Calculated properties

Calculations on Rb4Pb3P4S15 [P1] with DFT (PBEsol) yield a cell volume per atom of 27.4 Å³/atom.